Compound; Space group; Functional; Remark; Mixing enthalpy with respect to Cmmm NbAu5 and Cmmm VAu5 [meV/atom]; VRH Poisson's ratio; Longitudinal acoustic velocity (polycrystalline average) [km s⁻¹]; S-wave velocity of the polycrystalline material [km s⁻¹]; Debye characteristic temperature from elastic data [K]
NbVAu10; C2/m; PBEsol; not the ground state; -1.389; 0.404; 3.555; 1.427; 187.5